Q: What does r2SCAN+rVV10 with HSE06 band edges give for In on Sn's site in SnTe (Pnma) (in the growth that favours it most)?
A: The midgap formation energy is 0.39 eV.

Q: What does r2SCAN+rVV10 with HSE06 band edges give for Ga on Sn's site in 4H-SnS2 (P63mc)?
A: The no. of unpaired e⁻ (charge +1) is 0.00, the no. of unpaired e⁻ (charge 0) is 1 and the no. of unpaired e⁻ (charge -1) is 0.00.

Q: What does r2SCAN give for Cu2Sc2O5 (Pna2_1, #33)?
A: The energy above the hull (EAH) is 40 meV atom⁻¹, the cohesive energy E_c is 5.78 eV per atom and the ρ is 4.89 g cm⁻³.

Task: estimate the r2SCAN with HSE06 band edges result for a Mg substitutional on Ga in Sr2ScGaS5 (Cmc2_1, #36).
Answer: 0–0 transition energy for electron capture starting from charge state 0 2.35 eV, lattice relaxation energy for electron capture by the 0 charge state 0.91 eV, mean energy of the phonons coupled to electron capture by a center of charge 0 28 meV, lower bound on the HR factor for electron capture at charge 0 32.8, classical barrier height E_b for radiationless electron capture at defect charge 0 0.57 eV and E_em (radiative e⁻ capture, initial charge 0) 1.44 eV

Q: What does r2SCAN give for LaScTeO6(10-10) (P-31c, #163) (terminated by Sc (out of ScTe), with 2 O, 2 O, Te (out of ScTe) and 2 O beneath)?
A: The out-of-plane displacement of outer scandium atoms (positive away from the slab centre) is -0.25 Å.

Task: estimate the r2SCAN result for AlTi2O5 (Cmcm, #63).
Answer: volume per atom 10.8 Å³/atom

Task: estimate the r2SCAN result for Sr3W2O9(10-2) (C2/c, #15) (O-terminated, with O and O beneath).
Answer: E_SS − E_V (filled surface states) 0.17 eV and mean tensile surface stress (τ_11 + τ_22)/2 0.3 N/m

Q: What does r2SCAN with HSE06 band edges give for an Al substitutional on Mg in MgGa2SiN4 (I-42m, #121) (in the growth that favours it most)?
A: The formation energy (charge +1, Fermi level at VBM) is -2.63 eV and the formation energy (charge 0, Fermi level at VBM) is 1.51 eV.

Task: estimate the r2SCAN+rVV10 with HSE06 band edges result for Te vacancy in Ba2CaTe3 (P-3m1) (site 2d at 1/3 2/3 0.86, in the growth that favours it most) (remark: further charges may be stable).
Answer: midgap formation energy -0.26 eV

Task: estimate the HSE06 result for KMnF4·H2O(101) (C2/c, #15) (K-terminated, with FH beneath, from the bulk band edges).
Answer: ionization potential (IP) 7.14 eV

Task: estimate the HSE06 result for Ca2ScTaO6(010) (P2_1/m, #11) (terminated by 2 O, with ScTa beneath, from the bulk band edges).
Answer: electron affinity 2.02 eV

Q: What does r2SCAN give for the (01-12) surface of SmCuO2 (R-3m) (ending in O over SmCu) (remark: 4f levels left out)?
A: The E_SS − E_V (filled surface states) is 0.28 eV and the mean tensile surface stress (τ_11 + τ_22)/2 is 0.1 N/m.

Task: estimate the r2SCAN result for Br diffusing interstitially in diamond-cubic carbon (Fd-3m, #227) (q = +1).
Answer: barrier to long-range migration in three dimensions 5.90 eV

Q: What does r2SCAN with HSE06 band edges give for an O vacancy in Rb2Cd(SeO3)2 (R-3m, #166)?
A: The (-2/-1) double acceptor level above the valence band is 4.69 eV and the (-2/-1) double acceptor level below the conduction band is 0.76 eV.

Q: What does r2SCAN give for antiperovskite Dy3InN(110) (terminated by a half layer of Dy, with DyInN beneath)?
A: The mean tensile surface stress (τ_11 + τ_22)/2 is 1.5 N/m.

Q: What does r2SCAN with HSE06 band edges give for a C substitutional on N in CdGaON (Pca2_1, #29) (in equilibrium with the phases into which the crystal would decompose) (remark: further charges may be stable)?
A: The midgap formation energy is 3.75 eV.

Q: What does r2SCAN give for the (10-1) surface of Fe3Al2B2 (P2/m) (ending in Al over Fe)?
A: The mean tensile surface stress (τ_11 + τ_22)/2 is 2.3 N/m.

Task: estimate the r2SCAN+U result for NiAu2F8(001) (P2_1/c, #14) (F-terminated, with F and Au beneath).
Answer: surface energy 0.57 J/m²

Task: estimate the r2SCAN with HSE06 band edges result for an O vacancy in orthorhombic perovskite yttrium scandate (site 8d at 0.19 0.57 0.69, in the growth that favours it most) (remark: further charges may be stable).
Answer: formation energy (charge +2, Fermi level at VBM) -6.74 eV, formation energy (charge +1, Fermi level at VBM) -3.49 eV, formation energy (charge 0, Fermi level at VBM) 0.55 eV, formation energy (charge -1, Fermi level at VBM) 5.86 eV and formation energy (charge -2, Fermi level at VBM) 11.48 eV

Q: What does r2SCAN give for YAl3N4(010) (Cm, #8) (YAl3N4-terminated, with YAl3N4 beneath)?
A: The out-of-plane displacement of outer yttrium atoms (positive away from the slab centre) is 0.38 Å.

Q: What does RPA+ on HSE06's orbitals give for Ge diffusing interstitially in wurtzite gallium(III) nitride (q = +4) (remark: In r2SCAN a form with the displaced host atom further from the guest, or the host further rearranged, lies up to 0.5 eV below the lowest compact form; this method missed its lab check)?
A: The diffusion barrier in the (0 0 1) plane is 1.92 eV.

Task: estimate the r2SCAN result for silver aluminum oxide(110) (Pna2_1, #33) (AlO-terminated, with O beneath, from the bulk band edges).
Answer: ionization potential (IP) 6.65 eV

Task: estimate the HSE06 result for a Li substitutional on Be in BeGeN2 (Pna2_1, #33) (remark: further charges may be stable).
Answer: (-1/0) acceptor level above the valence band 0.44 eV and (-1/0) acceptor level below the conduction band 4.58 eV

Q: What does r2SCAN+rVV10 give for Na2Se·5H2O (Cmcm)?
A: The E_exf per unit area is 54.8 meV/Å², the exfoliation energy per atom is 86 meV atom⁻¹, the exfoliation energy E_exf with the layer frozen at its bulk geometry is 69.3 meV/Å² and the ionisation energy I of the free-standing layer is 4.31 eV.

Q: What does r2SCAN with HSE06 band edges give for a Cu vacancy in sulvanite-type copper tantalum sulfide (P-43m, #215)?
A: The (-1/0) acceptor level above the valence band is 0.21 eV and the (-1/0) acceptor level below the conduction band is 2.71 eV.

Q: What does r2SCAN+U give for LaMoO4(110) (Cmcm, #63) (terminated by 2 O, with Mo beneath)?
A: The surface energy is 0.60 J/m².

Task: estimate the r2SCAN result for LaMg3Zn2(311) (C2/m, #12) (Zn-terminated, with Zn and La2Mg6 beneath).
Answer: mean tensile surface stress (τ_11 + τ_22)/2 0.3 N/m

Task: estimate the DD-RSH-CAM result for Se vacancy in Mg2SiSe4 (Pnma) (site 8d at 0.17 0.52 0.25) (remark: further charges may be stable).
Answer: (+1/+2) double donor level above the valence band 1.34 eV, (+1/+2) double donor level below the conduction band 2.23 eV, (0/+1) donor level above the valence band 1.59 eV and (0/+1) donor level below the conduction band 1.98 eV

Task: estimate the r2SCAN+rVV10 with HSE06 band edges result for a Ti vacancy in ilmenite TiSnO3 (remark: further charges may be stable).
Answer: (-1/0) acceptor level above the valence band 0.01 eV, (-1/0) acceptor level below the conduction band 1.88 eV, (-2/-1) double acceptor level above the valence band 0.06 eV, (-2/-1) double acceptor level below the conduction band 1.83 eV, (-3/-2) triple acceptor level above the valence band 0.13 eV and (-3/-2) triple acceptor level below the conduction band 1.76 eV

Task: estimate the r2SCAN result for UNi4Sn(100) (F-43m, #216) (terminated by a half layer of U, with 2 Ni beneath).
Answer: mean tensile surface stress (τ_11 + τ_22)/2 2.6 N/m

Task: estimate the r2SCAN result for NdCu4Al8(101) (I4/mmm, #139) (terminated by a half layer of Al, with Al and Cu2Al2 beneath).
Answer: work function Φ 4.34 eV

Task: estimate the r2SCAN+rVV10 with HSE06 band edges result for a Rb-on-In antisite defect in Cs2RbInP2 (Ibam, #72) (in the growth that favours it most) (remark: further charges may be stable).
Answer: midgap formation energy 2.16 eV